DFT results

r²SCAN+rVV10 predicts that C8H8Cl2N4 (space group P-1) has a mean Bader charge (C) of 0.63 e, a mean Bader charge (H) of 0.05 e, a mean Bader charge (N) of -1.26 e and a mean Bader charge (Cl) of -0.20 e.
DFT-r2SCAN predicts that PrOs4As12 (space group Im-3) has a volume of 18.5 Å³/atom.
DFT-HSE06 predicts that RbHg3F7 (space group C2/m) has a calculated band gap of 2.96 eV.
DFT-r2SCAN predicts that Sr5LaMg6 (space group Immm) has a width of hyperbolic range of 0.00 eV and a mean interband ε2 from 800 to 2500 nm of 27.
r²SCAN + SOC gives C16H15F3N2S (space group P-1) a valence spin splitting of 0.00 meV, a valence spin splitting coefficient α of 0.00 eV Å, a conduction spin splitting of 0.00 meV and a conduction spin splitting coefficient α of 0.00 eV Å.
DFT-r2SCAN gives Au5Al2Bi (space group Immm) a formation energy of -0.18 eV/atom.
DFT-HSE06 gives C12H20N10O6Zn (space group P-1) a calculated least direct gap of 4.63 eV and a calculated band gap with spin-orbit coupling of 4.62 eV.
DFT-HSE06 gives V3Br8 (space group R-3m) a calculated band gap of 0.85 eV.
DFT-r2SCAN gives La3Pt2B2N3 (space group I4/mmm) a mean Bader charge (La) of 1.77 e, a mean Bader charge (Pt) of -0.65 e, a mean Bader charge (B) of 0.97 e and a mean Bader charge (N) of -1.99 e.
DFT-r2SCAN gives AuGaS2 (space group Fdd2) an energy above hull of 81 meV/atom, a cohesive energy of 3.51 eV/atom, a density of 6.23 g/cm³ and a formation energy with spin-orbit coupling of -0.458 eV/atom.
DFT-r2SCAN gives Sr2Pt4Al5 (space group Fmmm) an elastic constant (C44) of 40.7 GPa, an elastic constant (C55) of 42.5 GPa and an elastic constant (C66) of 19.2 GPa.
r²SCAN+rVV10 gives C12H12I3N2Sb (space group P-1) an elastic constant (C44) of 1.9 GPa, an elastic constant (C55) of 3.5 GPa, an elastic constant (C66) of 20.8 GPa, an elastic constant (C14) of 2.1 GPa, an elastic constant (C15) of -1.3 GPa and an elastic constant (C16) of 15.5 GPa.
DFT-r2SCAN gives Mg3NiGa3Ge2 (space group P-62m) a mean Bader basin volume (Mg) of 6.2 Å³, a mean Bader basin volume (Ni) of 18.8 Å³, a mean Bader basin volume (Ga) of 18.3 Å³ and a mean Bader basin volume (Ge) of 29.6 Å³.
r²SCAN shifted to the HSE06 gap predicts that Na3Rh(NO2)6 (space group R-3m) has a refractive index at 589 nm (across c) of 1.79 and a refractive index at 589 nm (along c) of 2.04.
DFT-r2SCAN predicts that Ta6NbIr (space group Cmmm) has a states at the Fermi level of 0.94 per eV per atom.
DFT-r2SCAN gives Ag3AuSe2 (space group R32) a hole mass (in the ab plane) of 1.2 m_e and a hole mass (along c) of 0.61 m_e.
r²SCAN+rVV10 predicts that RbCuScBr6 (space group P1) has a nearest neighbours (Cu–Br) of 2.43 Å, a nearest neighbours (Sc–Br) of 2.52 Å and a nearest neighbours (Rb–Br) of 3.36 Å.
r²SCAN+rVV10 gives C2H2Cu3I2N3 (space group P2/c) a calculated least direct gap with spin-orbit coupling of 2.60 eV.
DFT-r2SCAN gives BiPt3O8 (space group P63mc) a formation energy of -0.70 eV/atom.
DFT-r2SCAN predicts that Cu4Sb (space group I4/m) has a mean Bader charge (Cu) of 0.01 e and a mean Bader charge (Sb) of -0.06 e.
DFT-r2SCAN gives WFeRu2 (space group P4/mmm) an interband ε2 (0.5 eV) of 87, an interband ε2 (0.75 eV) of 61, an interband ε2 (1 eV) of 53, an interband ε2 (1.25 eV) of 48, an interband ε2 (1.5 eV) of 48 and an interband ε2 (2 eV) of 43.
DFT-HSE06 predicts that VHP2O7 (space group P21) has a sizes of the largest moments within atomic spheres (V) of 1.51 μB.
DFT-r2SCAN gives Ti6NiZn5 (space group Immm) a nearest neighbours (Ti–Ni) of 2.60 Å and a nearest neighbours (Ti–Zn) of 2.66 Å.
r²SCAN+rVV10 predicts that BaCaAu2Sb2 (space group P-3m1) has a states at Fermi level with spin-orbit coupling of 0.03 per eV per atom.
DFT-r2SCAN gives SrTi2F11 (space group P-1) an energy above hull of 49 meV/atom, a cohesive energy of 4.98 eV/atom and a density of 3.21 g/cm³.
r²SCAN + SOC predicts that RbIn2AcCl6 (space group R3) has a valence spin splitting of 6 meV, a conduction spin splitting of 65 meV and a conduction spin splitting coefficient α of 0.34 eV Å.
DFT-r2SCAN gives VCoNi2 (space group Amm2) a log moment slope with log volume of 2.82 and a hydrostatic bulk modulus of 219 GPa.
DFT-r2SCAN predicts that Y3OsO7 (space group C2221) has a nearest neighbours (Os–O) of 1.95 Å and a nearest neighbours (Y–O) of 2.20 Å.
DFT-r2SCAN gives KNF6 (space group R-3m) a hole mass (in the ab plane) of 8.4 m_e and a hole mass (along c) of 4.6 m_e.
r²SCAN+rVV10 predicts that C8H12N2O3 (space group P21) has an electron mass (along b) of 1.3 m_e, an electron mass (at 2° from the normal to the ab plane) of 1.4 m_e and an electron mass (at 2° from a) of 2.2 m_e.
r²SCAN+rVV10 predicts that VMoTe4 (space group P-6m2) has a shear modulus of 24.7 GPa, a Young's modulus of 60.4 GPa, a Poisson ratio of 0.23, a density of 7.02 g/cm³, a hydrostatic bulk modulus of 31.3 GPa and a universal anisotropy index of 1.7.
DFT-r2SCAN predicts that Au6Sn2Sb (space group C2/m) has a resistivity times mean free path along worst axis of 18.3 ×10⁻¹⁶ Ω m².